{"compound": "monoclinic GaAl2N3", "space_group": "Cm, no. 8", "system": "temperature: 600 K", "method": "DFT-r2SCAN", "third-order anharmonic force in classically sampled thermal configurations as a percent of the harmonic force": 18, "four-phonon share of heat-carrying phonon scattering in per cent": 5, "coherence contribution to lattice thermal conductivity in percent": 1}
{"compound": "cubic CaCu3O4", "space_group": "Pm-3n, no. 223", "method": "DFT-r2SCAN", "remark": "may be too low, without LO-TO splitting", "upper limit of the phonon spectrum [cm^-1]": 554}
{"compound": "Sr3MgGe2O8", "space_group": "P-3m1", "method": "DFT-r2SCAN", "remark": "has imaginary modes", "lowest phonon frequency ω_min (imaginary shown as negative) [cm^-1]": -92, "upper limit of the phonon spectrum [cm^-1]": 928, "highest longitudinal-optic mode frequency at the Brillouin zone centre [cm^-1]": 928}
{"compound": "monoclinic LiCo2O4", "space_group": "P2/m, no. 10", "system": "temperature: 600 K", "method": "r2SCAN+U", "third-order anharmonic force in classically sampled thermal configurations as a percent of the harmonic force": 19, "four-phonon share of heat-carrying phonon scattering in per cent": 30, "coherence contribution to lattice thermal conductivity in percent": 8}
{"compound": "HgTeO3", "space_group": "P-1", "system": "holes", "method": "HSE06 + SOC", "Seebeck coefficient at 600 K and a carrier concentration of 1e+18 cm⁻³ [μV/K]": 701, "Seebeck coefficient at 600 K and a carrier concentration of 1e+19 cm⁻³ [μV/K]": 503, "Seebeck coefficient at 600 K and a carrier concentration of 1e+20 cm⁻³ [μV/K]": 307, "Seebeck coefficient at 600 K and a carrier concentration of 1e+21 cm⁻³ [μV/K]": 131}
{"compound": "Ag2AlBO4", "space_group": "I-4", "system": "at 300 K", "method": "DFT-r2SCAN", "a-axis κ_ph within one 100 nm crystallite [W m⁻¹ K⁻¹]": 2.5, "lattice contribution to the thermal conductivity along b within one grain of size 100 nm [W m⁻¹ K⁻¹]": 2.5, "lattice thermal conductivity along the c axis within a single 100 nm grain [W m⁻¹ K⁻¹]": 2.1}
{"compound": "YAuO3", "space_group": "Pbcm", "system": "electrons", "method": "r2SCAN + SOC", "maximum PF/τ at room temperature [×10¹⁰ W/(m K² s)]": 18, "maximum PF/τ at 600 K [×10¹⁰ W/(m K² s)]": 31, "maximum PF/τ at 900 K [×10¹⁰ W/(m K² s)]": 39}
{"compound": "B1 strontium telluride", "system": "holes", "method": "r2SCAN + SOC", "Seebeck coefficient at 900 K and a carrier concentration of 1e+18 cm⁻³ [μV/K]": 616, "Seebeck coefficient at 900 K and a carrier concentration of 1e+19 cm⁻³ [μV/K]": 418, "Seebeck coefficient at 900 K and a carrier concentration of 1e+20 cm⁻³ [μV/K]": 228, "Seebeck coefficient at 900 K and a carrier concentration of 1e+21 cm⁻³ [μV/K]": 87}
{"compound": "rhombohedral Bi6TeO12", "space_group": "R-3, no. 148", "system": "negative charge carriers (e⁻)", "method": "r2SCAN + SOC", "Seebeck coefficient at 600 K and a carrier concentration of 1e+18 cm⁻³ [μV/K]": -688, "Seebeck coefficient at 600 K and a carrier concentration of 1e+19 cm⁻³ [μV/K]": -489, "Seebeck coefficient at 600 K and a carrier concentration of 1e+20 cm⁻³ [μV/K]": -291, "Seebeck coefficient at 600 K and a carrier concentration of 1e+21 cm⁻³ [μV/K]": -96}
{"compound": "monoclinic HgZnS2", "space_group": "Cm, no. 8", "method": "DFT-r2SCAN", "upper limit of the phonon spectrum [cm^-1]": 328, "highest longitudinal-optic mode frequency at the Brillouin zone centre [cm^-1]": 328, "phonon band centre [cm^-1]": 178, "Debye temperature from the mean phonon frequency [K]": 341, "width of the widest forbidden frequency range between phonon bands [cm^-1]": 28, "energy of zero-point lattice vibrations [meV per atom]": 33.0}
{"compound": "rhombohedral Ba6Sc2W3O18", "space_group": "R-3m, no. 166", "system": "negative charge carriers (e⁻)", "method": "HSE06 + SOC", "Seebeck coefficient at room temperature and a carrier concentration of 1e+18 cm⁻³ [μV/K]": -712, "Seebeck coefficient at room temperature and a carrier concentration of 1e+19 cm⁻³ [μV/K]": -514, "Seebeck coefficient at room temperature and a carrier concentration of 1e+20 cm⁻³ [μV/K]": -321, "Seebeck coefficient at room temperature and a carrier concentration of 1e+21 cm⁻³ [μV/K]": -133}
{"compound": "monoclinic LiPrO2", "space_group": "P21/c, no. 14", "method": "DFT-r2SCAN", "vibrational contribution to the free energy at 50 K [meV per atom]": 59, "vibrational contribution to the free energy at 100 K [meV per atom]": 58, "vibrational contribution to the free energy at 200 K [meV per atom]": 49, "vibrational contribution to the free energy at 298 K [meV per atom]": 32, "vibrational contribution to the free energy at 600 K [meV per atom]": -58, "vibrational contribution to the free energy at 1000 K [meV per atom]": -234}